Calculated properties

| formula | case | functional | remark | result |
|---|---|---|---|---|
| heavily hafnium-doped In$_{2}$O$_{3}$ (Ia-3) with 6.25% indium-site substitution (1.9×10²¹ cm⁻³) | neutral impurity under periodic boundary conditions, site surrounded by 6 O, site-symmetry group 2, cell held at the undoped r2SCAN lattice, without spin-orbit coupling | HSE06 on r²SCAN geometries | this method missed its lab check; another form is close in energy, and other methods may prefer it | calculated change in the band gap (undoped host with as many electrons in jellium) -0.203 eV; rise of the absorption edge (undoped host with as many electrons in jellium) 1.597 eV; optical effective mass (undoped host with as many electrons in jellium) 0.428 m_e; unscreened plasma energy (undoped host with as many electrons in jellium) 2.48 eV |
| bismuth-doped Si$_{3}$Ge (P-4m2) containing 7.5×10²⁰ cm⁻³ of substitutional Bi_Si (2.08% of that sublattice) | ordered alloy, periodic array of neutral dopants, site beside 2 Si and 2 Ge, at the undoped r2SCAN lattice, site symmetry mm2, no spin-orbit coupling | LAK on r²SCAN geometries | the same calculation in HSE06 missed its lab check; another form is close in energy, and other methods may prefer it | calculated change in the band gap (undoped host with as many electrons in jellium) 0.003 eV |
| silicon (space group Fd-3m) with a substitutional aluminum concentration of 1.5×10²¹ atoms/cm³ (3.12 at.%) | periodically repeated neutral dopants, lattice constants fixed at the undoped r2SCAN values, no SOC | LAK on r²SCAN geometries | the same calculation in HSE06 missed its lab check | calculated change in the band gap (undoped host with as many holes in jellium) 0.032 eV; optical effective mass (undoped host with as many holes in jellium) 0.411 m_e; unscreened plasma energy (undoped host with as many holes in jellium) 2.28 eV |
| Te-doped GaN (P63mc, 2.78% of N sites substituted, 1.2×10²¹ cm⁻³) | periodically repeated neutral dopants, lattice constants fixed at the undoped r2SCAN values, no SOC | LAK on r²SCAN geometries | the same calculation in HSE06 missed its lab check | calculated change in the band gap (undoped host with as many electrons in jellium) -0.022 eV; rise of the absorption edge (undoped host with as many electrons in jellium) 1.471 eV; optical effective mass (undoped host with as many electrons in jellium) 0.459 m_e; unscreened plasma energy (undoped host with as many electrons in jellium) 1.91 eV |